Calculations on tetragonal Ta14Pt (P4_2/mnm, No. 136) with r2SCAN yield a main component Vzz of the EFG tensor at Pt of 5.63 ×10²¹ V/m² and a η of the EFG at Pt of 0.99.
Calculations on orthorhombic La3Pd3Pt (Imm2, No. 44) with r2SCAN yield a main component Vzz of the EFG tensor at Pt of 27.9 ×10²¹ V/m² and a η of the EFG at Pt of 0.53.
Calculations on monoclinic CrNi8Ir2 (C2/m, No. 12) with r2SCAN yield a main component Vzz of the EFG tensor at Ir of -1.64 ×10²¹ V/m² and a η of the EFG at Ir of 0.26.
With r2SCAN, we obtain for Ir2AgSn4 (R-3m) a main component Vzz of the EFG tensor at Ir of -5.39 ×10²¹ V/m², a η of the EFG at Ir of 0.00, a magnitude of e²qQ/h at the Ir site of 106 MHz and a highest pure quadrupole resonance frequency of iridium of 53.1 MHz.